{"formula": "Li4PbMnO6", "sg": "C2, #5", "xc": "Boltzmann equation in r²SCAN+U", "share of the lattice thermal conductivity that is tunnelling between modes at 300 K by the Boltzmann equation in r2SCAN+U [%]": 22.31, "mean width of the phonons, as a share of their frequency, in r2SCAN+U at 300 K [%]": 6.9}
{"formula": "wolframite-type MnMoO4", "xc": "Boltzmann equation in r²SCAN+U", "share of the lattice thermal conductivity that is tunnelling between modes at 300 K by the Boltzmann equation in r2SCAN+U [%]": 7.67, "mean width of the phonons, as a share of their frequency, in r2SCAN+U at 300 K [%]": 2.4}
{"formula": "MnFeGaO4", "sg": "Imma, #74", "xc": "Boltzmann equation in r²SCAN+U", "share of the lattice thermal conductivity that is tunnelling between modes at 300 K by the Boltzmann equation in r2SCAN+U [%]": 2.89, "mean width of the phonons, as a share of their frequency, in r2SCAN+U at 300 K [%]": 2.0}
{"formula": "SrCaMn(PO4)2", "sg": "P-1, #2", "xc": "Boltzmann equation in r²SCAN+U", "share of the lattice thermal conductivity that is tunnelling between modes at 300 K by the Boltzmann equation in r2SCAN+U [%]": 23.00, "mean width of the phonons, as a share of their frequency, at 300 K by the Boltzmann equation in r2SCAN+U [%]": 3.30}
{"formula": "MgMo2O4", "sg": "Fd-3m, #227", "xc": "Boltzmann equation in r²SCAN+U", "share of the lattice thermal conductivity that is tunnelling between modes at 300 K by the Boltzmann equation in r2SCAN+U [%]": 1.59, "mean width of the phonons, as a share of their frequency, in r2SCAN+U at 300 K [%]": 0.5}
{"formula": "double perovskite La2MnTiO6", "xc": "Boltzmann equation in r²SCAN+U", "share of the lattice thermal conductivity that is tunnelling between modes at 300 K by the Boltzmann equation in r2SCAN+U [%]": 14.00, "mean width of the phonons, as a share of their frequency, in r2SCAN+U at 300 K [%]": 3.6}
{"formula": "Gd2W4O15", "sg": "P21/c", "xc": "Boltzmann equation in r²SCAN+U", "share of the lattice thermal conductivity that is tunnelling between modes at 300 K by the Boltzmann equation in r2SCAN+U [%]": 37.58, "mean width of the phonons, as a share of their frequency, in r2SCAN+U at 300 K [%]": 4.6}
{"formula": "CaNi2F6", "sg": "P-31m, #162", "xc": "Boltzmann equation in r²SCAN+U", "share of the lattice thermal conductivity that is tunnelling between modes at 300 K by the Boltzmann equation in r2SCAN+U [%]": 4.92, "mean width of the phonons, as a share of their frequency, in r2SCAN+U at 300 K [%]": 1.7}